Calculated properties

G0W0@ωB97X-D3(BJ)//ωB97X-D3(BJ) gives gaseous RhH(PF3) (name: hydrido(trifluorophosphine)rhodium) (remark: not checked against measurements) a binding energy of the occupied level numbered 1 from the HOMO, degenerate sets counted once of 7.9 eV, a binding energy of the occupied level numbered 2 from the HOMO, degenerate sets counted once of 8.7 eV, a binding energy of the occupied level numbered 3 from the HOMO, degenerate sets counted once of 9.3 eV, a binding energy of the occupied level numbered 4 from the HOMO, degenerate sets counted once of 9.9 eV, a binding energy of the occupied level numbered 5 from the HOMO, degenerate sets counted once of 12.4 eV and a binding energy of the occupied level numbered 6 from the HOMO, degenerate sets counted once of 13.5 eV.
B3LYP-D4/C-PCM gives the first transition state in the aqueous cleavage of the Si-C bond of Si(CH3)(OH)2-CH3 (a cluster model of a low-k organosilicate) by acid hydrolysis with H3O⁺ (3 further explicit waters, etchant at 1 mol/L, dissociative path; at this point: Si-C breaks and H transfer) a Si(central)–C(leaving) bond length of 2.009 Å and a magnitude of the imaginary frequency ν‡ of 944 1/cm.